Computed values

Task: estimate the transition-state theory on rev-vdW-DF2//r2SCAN+rVV10 result for the reaction O-AlMe(OiPr)* + N2O → O-Al(OMe)(OiPr)* + N2 (oxidant's insertion; following O-H* + AlMe2(OiPr) → O-AlMe(OiPr)* + CH4; the grafted Al is bonded to one O and one OH of the surface) on OH-terminated α-cristobalite SiO2(101) with 4.9 OH nm⁻² as single silanols (1.63 nm² surface cell) (remark: not checked against measurements).
Answer: log10 of the rate constant (s⁻¹) for reaction from the adsorbed state at 300 °C -1.7 and log10 of the rate constant (s⁻¹) for reaction from the adsorbed state at 400 °C 0.4

Q: What does transition-state theory on HSE06-D3(BJ)//r2SCAN+rVV10 give for the reaction N-H* + N-Zr(NMe2)3* → (N)2Zr(NMe2)2* + HNMe2 (later ligand exchange; following N-H* + Zr(NMe2)4 → N-Zr(NMe2)3* + HNMe2; the grafted Zr is bonded to one NH and one NH2 of the surface) on β-Si3N4(0001) functionalized with 6.0 NH2 and 6.0 NH per square nanometer (1.50 nm² surface cell) (remark: r2SCAN+rVV10 missed its lab check on barriers; may be largely strain)?
A: The log₁₀ k at 100 °C (barrier crossing, k in s⁻¹) is 5.0, the log₁₀ k at 200 °C (barrier crossing, k in s⁻¹) is 6.7, the log₁₀ k at 300 °C (barrier crossing, k in s⁻¹) is 7.8 and the log₁₀ k at 400 °C (barrier crossing, k in s⁻¹) is 8.6.

Task: estimate the transition-state theory on HSE06-D3(BJ)//r2SCAN+rVV10 result for the etch step (*Ge)2(*SiF)GeF → (*Ge)2GeF2 + *Si (F moving from its neighbour; once the site has reacted with 1 F2) on clean, dimer-reconstructed Si0.5Ge0.5(100) with buckled dimers in a p(2×2) cell (1.22 nm² supercell) (remark: r2SCAN+rVV10 missed its lab check on barriers; one random arrangement of the alloy).
Answer: log₁₀ k at 25 °C (barrier crossing, k in s⁻¹) -29.1, log₁₀ k at 250 °C (barrier crossing, k in s⁻¹) -10.9 and log₁₀ k at 600 °C (barrier crossing, k in s⁻¹) -1.2

Q: What does transition-state theory on r2SCAN+rVV10 give for the reaction B(CH3)3(g) → B(CH3)2* + CH3* (dissociative adsorption) at the two atoms of one dimer (bare Si and bare Si) on otherwise saturated Cl/Si(001)-(2×1) surface (2.36 nm² surface cell) (remark: this method missed its lab check on barriers)?
A: The log10 of the rate constant (s⁻¹) for reaction from the adsorbed state at 800 °C is 10.2 and the log10 of the rate constant (s⁻¹) for reaction from the adsorbed state at 1000 °C is 10.3.